Compound	Symmetry	Theory	Result
hexagonal antiperovskite Ba3SbN	P6_3/mmc, #194	r2SCAN+rVV10	elastic tensor component C11 65.7 GPa; elastic tensor component C12 15.1 GPa; elastic tensor component C13 9.1 GPa; elastic tensor component C33 84.0 GPa; elastic tensor component C44 6.9 GPa
Ca4Bi6O13	Amm2, #38	r2SCAN	elastic tensor component C44 32.9 GPa; elastic tensor component C55 30.1 GPa; elastic tensor component C66 14.1 GPa
BaYCrO4	Pnma	r2SCAN+U	slope of Eg versus pressure -2.2 meV/GPa; calculated bandgap volume deformation potential αV 0.32 eV; calculated rate of change of the minimum vertical gap with the natural logarithm of volume 0.32 eV; d ln M/d ln V 0.22; hydrostatic bulk modulus 143 GPa
La12Co5Bi	Immm, #71	r2SCAN	average volume per atom 29.0 Å³/atom
Y8ZnAl2	C2/m, #12	r2SCAN	plasma frequency 1.61 eV; root-mean-square Fermi velocity 1.92 ×10⁵ m/s; product of electrical resistivity ρ and carrier mean free path λ 41.3 ×10⁻¹⁶ Ω m²; ωp,min 1.42 eV; Drude plasma energy (maximum over directions) 1.70 eV; ρ0λ along the best axis 36.0 ×10⁻¹⁶ Ω m²
CrRh3S4	P-43m, #215	r2SCAN	net spin moment 0.00 Bohr magnetons per atom
Co5Pt	Cmmm, #65	r2SCAN	rigidity modulus 105 GPa; Young's modulus E 271 GPa; Poisson ratio (ν) 0.28; crystal density 11.5 g/cm^3; hydrostatic bulk modulus 209 GPa; universal anisotropy index (5G_V/GR + KV/KR − 6) 0.94
Er3Pt4	R-3, #148	r2SCAN	rigidity modulus 34.2 GPa; Young's modulus E 94.3 GPa; Poisson ratio (ν) 0.38; crystal density 15.4 g/cm^3; hydrostatic bulk modulus 130 GPa; universal anisotropy index (5G_V/GR + KV/KR − 6) 0.39
Rh4In3Sn	I4/mmm, #139	r2SCAN	σ_abs/V for a small spherical nanoparticle in water at λ = 400–700 nm 19 μm²/μm³; σ_abs/V for a small spherical nanoparticle in water at λ = 700–1350 nm 7.6 μm²/μm³
KInSiSe2S	C2/m, #12	r2SCAN+rVV10	average QTAIM atomic volume of K 22.1 Å3; average QTAIM atomic volume of In 29.7 Å3; average QTAIM atomic volume of Si 7.2 Å3; average QTAIM atomic volume of Se 38.3 Å3; average QTAIM atomic volume of S 32.0 Å3
Y3AuS6	P-1, #2	r2SCAN	conduction-band effective mass 0.81 m0
NdGa6	P4/nbm, #125	r2SCAN	Ga–Ga nearest-neighbor distance 2.45 Å; minimum Nd–Ga interatomic distance 3.16 Å
Pd8Zn2In	Immm, #71	r2SCAN	σ_abs/V for a small spherical nanoparticle in water at λ = 400–700 nm 18 μm²/μm³; σ_abs/V for a small spherical nanoparticle in water at λ = 700–1350 nm 5.0 μm²/μm³
Tl4Y3NpSe8	R-3m, #166	r2SCAN+rVV10	heat of formation -1.54 eV/atom
CaTi4O9	P4/n, #85	r2SCAN shifted to the HSE06 gap	no(589 nm) 1.97; c-axis refractive index at 589 nm 2.24
SiS	Cmc2_1, #36	r2SCAN+rVV10	heat of formation -0.49 eV/atom